{"formula": "V14MoAl intermetallic", "sg": "P4/mmm", "xc": "DFT-r2SCAN", "worst-axis ρ0λ [×10⁻¹⁶ Ω m²]": 6.85}
{"formula": "C24H30N6O6S2", "sg": "P-1", "xc": "r²SCAN+rVV10", "E above hull [meV per atom]": 135, "E_coh [eV atom⁻¹]": 4.81, "ρ_calc [g cm⁻³]": 1.48}